First-principles data

* NbSSe, sheet: DFT (PBEsol) (remark: doubtful) work function 5.85 eV
* TiSnS4, isolated sheet: DFT (PBEsol) (remark: doubtful) work function 6.41 eV
* ordered Hf0.5Ti0.5SeTe, isolated sheet: r2SCAN meta-GGA work function 5.05 eV
* WTiSe3Te, isolated sheet, biaxially strained in plane by -1.5%: DFT (PBEsol) (remark: doubtful) work function 5.44 eV
* MoReS4, isolated sheet: DFT (PBE) work function 4.50 eV
* Hf4S5Te2Se, sheet: DFT (PBEsol) (remark: doubtful) work function 5.06 eV
* GeSc2S2Te2, isolated sheet: DFT (PBEsol) (remark: doubtful) work function 5.42 eV
* TaWSe4, sheet: DFT (PBEsol) work function 5.36 eV
* GeBiSbSe4, isolated sheet: DFT (PBEsol) (remark: doubtful) work function 5.60 eV
* SbPbPCl, sheet: r2SCAN meta-GGA (remark: doubtful) work function 3.89 eV
* ordered Zr0.5Ti0.5Se2, isolated sheet, biaxially strained in plane by +0.8%: PBE+SOC (remark: doubtful) work function 5.33 eV
* Ti2VS4Se2, sheet: DFT (PBE) (remark: doubtful) work function 5.63 eV
* PtMoSe4, isolated sheet: HSE06 hybrid DFT (remark: doubtful: this k-mesh is coarse for a metal) work function 4.89 eV
* AuP, isolated sheet: HSEsol (remark: doubtful: this k-mesh is coarse for a metal) work function 4.71 eV
* VS2, isolated sheet, -0.75% uniaxial strain along the shortest lattice vector: DFT-LDA (remark: doubtful) work function 6.22 eV
* RuO2, sheet: r2SCAN meta-GGA work function 6.49 eV
* HfSnSe4, isolated sheet: r2SCAN meta-GGA work function 6.17 eV
* CoO2, isolated sheet, +3.2% in-plane uniaxial strain perpendicular to the shortest lattice vector: DFT (PBEsol) work function 7.58 eV
* ZrSnTe4, isolated sheet: r2SCAN meta-GGA work function 5.36 eV
* C, isolated sheet: HSE03 (remark: doubtful) work function 4.29 eV
* TaS2, isolated sheet: DFT (PBE) work function 5.14 eV
* SbNbSe4, isolated sheet: DFT (PBE) work function 5.31 eV
* TiVS4, isolated sheet: DFT (PBE) work function 5.56 eV
* HfZrNbSe6, sheet, +0.75% biaxial strain in its plane: revPBE work function 5.04 eV